C₁₂H₁₂Br₂Cl₂AgN₂ in P-1 was studied in LDA, where its DOS within ~0.4 eV of E_F equals 0.091 states/eV per atom.
Within r²SCAN, Bi₉Cd₄Sr₉ in Pbam (-1% isotropic strain within the (010) plane) is found to have a DOS within ~0.4 eV of E_F of 0.264 states/eV per atom, a strain energy of 1.341 meV atom⁻¹ and an average in-plane stress (σ_xx + σ_yy)/2 (tensile > 0) of -0.656 GPa.
Within r²SCAN, PtIrFe₆Ti₈ in I4/mmm is found to have a DOS within ~0.4 eV of E_F of 0.705 states/eV per atom, an isotropic shear modulus μ (Hill approximation) of 85.01 GPa, a Young's modulus E in the Hill approximation of 224.6 GPa, a C11 of 308.7 GPa, a C12 of 146.5 GPa and a C13 of 168.4 GPa.
Y4SiPTe2 in Imma was studied in LDA, where its DOS within ~0.4 eV of E_F equals 0.259 states/eV per atom.